crystal  system  theory  remark  result
slab model of the antipolar orthorhombic Pbca Hf0.5Zr0.5O2 (201) surface (free-standing, 8 cation layers)  hkl relative to a 10.0 Å × 5.2 Å × 5.1 Å cell, alternating Hf and Zr cation planes, each surface covered with 6 H2O per 75 Å² cell  one-shot HSE06 on r2SCAN+rVV10 orbitals and geometries  the same calculation in r2SCAN+rVV10 missed its lab check  surface energy γ (mean of both faces, relative to the crystal and free H2O at 0 K) -0.06 J/m^2; ΔE per adsorbed H2O with respect to the clean film (negative when adsorption is favored) -1.223 eV
a free-standing (112) film of 12 cation layers cut from tetragonal (P42/nmc) ZrO2  indexed on a 3.6 × 3.6 × 5.2 Å cell, bare  LDA on r2SCAN+rVV10 geometries  not checked against measurements; it may have no barrier to the lower form; only metastable  surface energy γ (mean of both faces) 1.83 J/m^2; E − E(bulk monoclinic P21/c) 407.0 meV per cation; vacuum-level difference ΔE_vac between the two sides (absolute value) 0.00 eV